Simulation summary

At the r2SCAN+rVV10 level, Tl2CsAtF2 (P2_1/m) shows an energy above the convex hull of 4 meV/atom, a calculated density of 7.14 g/cm3 and a heat of formation with spin-orbit effects included of -1.715 eV atom⁻¹.
At the r²SCAN level, NpAcBa2O6 (P2_1/c) shows an energy above the convex hull of 6 meV/atom, an atomization energy per atom of 6.25 eV atom⁻¹, a calculated density of 7.66 g/cm3 and a heat of formation with spin-orbit effects included of -3.368 eV atom⁻¹.
At the r2SCAN+rVV10 level, ThHg2Cs2S5 (P2/c) shows a Cs 5p PDOS per atom integrated over occupied states of 6.0, a band center ε_5p − E_VBM of occupied Cs states of -7.50 eV, a Hg 5d PDOS per atom integrated over occupied states of 9.9, a band center ε_5d − E_VBM of occupied Hg states of -6.04 eV, a Th 6d PDOS per atom integrated over occupied states of 2.3 and a Th 5f PDOS per atom integrated over occupied states of 0.7.
At the r²SCAN level, Ta3AsTe3 (P6_3/m) shows an interband contribution to ε2 at 0.5 eV of 37, an interband contribution to ε2 at 0.75 eV of 23, an interband contribution to ε2 at 1 eV of 18, an interband contribution to ε2 at 1.25 eV of 17, an interband contribution to ε2 at 1.5 eV of 18 and an interband contribution to ε2 at 2 eV of 10.